First-principles data

Crystal, Case, Method, Average nearest-neighbour interatomic distance [Å], Distance between the outermost atomic planes [Å], Distance from a substituted site to the nearest host atom in the film [Å]
Al2NiTa, "(110) slab, about 8 Å thick (on the ordered crystal's own axes), with Ga for the outermost Al", DFT-PBEsol, 2.512, 6.203, 2.486